Task: estimate the PBEsol ΔSCF on r²SCAN+rVV10 geometries result for a surface Rh atom (bonded to 9 Rh, and to Si of the adsorbate; 0.1 Å above the adsorbate-free surface's top heavy atom; one of 2 alike) beside reacted SiH2I2 (split into SiH (on Rh), H (on Rh) and 2 × I (on Rh)) on bare Rh(111) (coverage 1.01 per nm²) (remark: its lab check passed, but had no case like this; other products may be lower).
Answer: core-level Rh 3d5/2 binding energy (from the Fermi level, calibrated to one measured line) 306.79 eV and core-level Rh 3d5/2 binding-energy shift (relative to the substrate's own line) -0.43 eV